Simulation summary

When Pt$_3$Zn$_3$Sn$_2$ (space group P$\bar{6}$m2, No. 187) (biaxial ε$_∥$ = +3%, (0001) plane) is calculated with DFT-PBEsol, the strain energy per atom is 11.85 meV per atom and the direction-averaged in-plane stress σ$_{ip}$ (positive for tension) is 3.043 GPa.

When InGaNAs (space group Pmm2, No. 25) (biaxial ε$_∥$ = -3%, (100) plane) is calculated with DFT-PBEsol (remark: doubtful), the strain energy per atom is 14.56 meV per atom.

We ran PET-OMat-S (machine-learned potential) on Cr$_3$Fe$_3$Ge$_2$ (space group Amm2, No. 38) (shear strain of +3% between the [100] and [010] directions) and found that its strain energy per atom is 0.811 meV per atom and its tangential stress is 0.699 GPa.

When hcp Rh (space group P63/mmc) (-0.5% uniaxial strain along [0001]) is calculated with MEAM (force field), the strain energy per atom is 0.495 meV per atom and the uniaxial stress (tension positive) is -2.365 GPa.

When SnGe (space group Pmma) (-1.6% uniaxial strain along [100]) is calculated with LAK, the strain energy per atom is 2.064 meV per atom and the uniaxial stress (tension positive) is -1.326 GPa.

We ran PET-OMAD-S (machine-learned potential) on Cd$_5$HgS$_2$Se$_4$ (space group P3m1, No. 156) (biaxial ε$_∥$ = +1.6%, (0001) plane) and found that its strain energy per atom is 3.671 meV per atom and its direction-averaged in-plane stress σ$_{ip}$ (positive for tension) is 1.328 GPa.

When Mo$_6$SnS$_8$ Chevrel phase (+1.6% [0001] uniaxial strain, lateral dimensions fixed) is calculated with DFT-PBEsol, the strain energy per atom is 2.976 meV per atom and the uniaxial stress (tension positive) is 3.372 GPa.

When TlScF4 (space group P4/mmm) (+3% uniaxial strain along [001], other dimensions held) is calculated with PET-MAD-S 1.6 (machine-learned potential), the strain energy per atom is 3.542 meV per atom and the uniaxial stress (tension positive) is 2.007 GPa.

We ran PET-MAD-S 1.6 (machine-learned potential) on Li$_2$PdIn (space group F$\bar{4}$3m, No. 216) (+1.5% uniaxial deformation along [111]) and found that its strain energy per atom is 0.822 meV per atom and its uniaxial stress (tension positive) is 1.133 GPa.

When Pb$_4$SnS$_3$Se$_2$ (space group I4mm, No. 107) (+1% [100] uniaxial strain, lateral dimensions fixed) is calculated with PET-OMat-S (machine-learned potential), the strain energy per atom is 0.679 meV per atom and the uniaxial stress (tension positive) is 0.764 GPa.

When HgZnSSe (space group P3m1, No. 156) (biaxial ε$_∥$ = -1.5%, (0001) plane) is calculated with SevenNet-0 (machine-learned potential), the strain energy per atom is 2.879 meV per atom and the direction-averaged in-plane stress σ$_{ip}$ (positive for tension) is -1.243 GPa.

When Sb$_2$S$_3$ (space group R$\bar{3}$m, No. 166) (biaxial ε$_∥$ = -1.5%, (0001) plane) is calculated with PBE+D3(BJ), the strain energy per atom is 3.708 meV per atom and the direction-averaged in-plane stress σ$_{ip}$ (positive for tension) is -1.696 GPa.

We ran MACE-MPA-0 (machine-learned potential) on GaAlCO (space group P3m1, No. 156) (+3.6% uniaxial deformation along [0001]) (remark: doubtful: it relaxed to a cell whose proportions differ from the given one's by over 8%) and found that its strain energy per atom is 1.843 meV per atom and its uniaxial stress (tension positive) is 0.881 GPa.

When Li$_4$TaBiV$_2$O$_{12}$ (space group R3, No. 146) (biaxial ε$_∥$ = +2.4%, (0001) plane) is calculated with optB88-vdW (remark: doubtful: it includes the strain energy of another functional's geometry), the strain energy per atom is 1.072 meV per atom.

We ran PW91 on low cristobalite (SiO$_2$) (biaxial ε$_∥$ = +2%, (100) plane) and found that its strain energy per atom is 1.955 meV per atom and its direction-averaged in-plane stress σ$_{ip}$ (positive for tension) is 1.134 GPa.

When ZnGaAlO4 (space group R3m) (+2.25% shear strain between [11-20] and [1-100]) is calculated with PET-OMat-S (machine-learned potential), the strain energy per atom is 0.841 meV per atom and the tangential stress is 1.085 GPa.

We ran PET-MAD-S 1.6+D3(BJ) (machine-learned potential) on ordered Zr$_{0.5}$Ti$_{0.5}$O$_2$ (space group C2/m, No. 12) (biaxial ε$_∥$ = -1.5%, (001) plane) and found that its strain energy per atom is 4.272 meV per atom and its direction-averaged in-plane stress σ$_{ip}$ (positive for tension) is -3.314 GPa.

We ran rev-vdW-DF2 on Mg$_3$Al$_4$ (space group C2/m, No. 12) (biaxial ε$_∥$ = +2%, (001) plane) (remark: doubtful: it includes the strain energy of another functional's geometry) and found that its strain energy per atom is -0.890 meV per atom.

When Fe$_2$O$_3$ (space group R$\bar{3}$c, No. 167) (-2% uniaxial deformation along [0001]) is calculated with MACE-MPA-0 (machine-learned potential), the strain energy per atom is 2.292 meV per atom and the uniaxial stress (tension positive) is -3.164 GPa.

We ran DFT-PBEsol on SrPd$_2$As$_2$ (space group I4/mmm, No. 139) (biaxial ε$_∥$ = +3%, (001) plane) and found that its strain energy per atom is 12.32 meV per atom and its direction-averaged in-plane stress σ$_{ip}$ (positive for tension) is 3.448 GPa.

We ran MACE-MPA-0+D3(BJ) (machine-learned potential) on Ga2TeSe (space group P-3m1) (-3.6% uniaxial strain along [0001]) and found that its strain energy per atom is 4.894 meV per atom and its uniaxial stress (tension positive) is -1.492 GPa.

When Ta$_3$Mo$_3$N$_4$ (space group P4mm, No. 99) (shear strain of +4.5% between the [001] and [110] directions) is calculated with MACE-MPA-0 (machine-learned potential), the strain energy per atom is 4.630 meV per atom and the tangential stress is 2.834 GPa.

When cubic double perovskite Ba$_2$CaOsO$_6$ (biaxial ε$_∥$ = +0.5%, (111) plane) is calculated with PET-OMat-S (machine-learned potential) (remark: not the ground state), the strain energy per atom is 0.404 meV per atom and the direction-averaged in-plane stress σ$_{ip}$ (positive for tension) is 0.881 GPa.

When YB$_6$ (space group Pm$\bar{3}$m, No. 221) (biaxially strained by +2.25% in the (111) plane, cell otherwise fixed) is calculated with CHGNet 0.3.0 (machine-learned potential), the strain energy per atom is 11.10 meV per atom and the direction-averaged in-plane stress σ$_{ip}$ (positive for tension) is 7.981 GPa.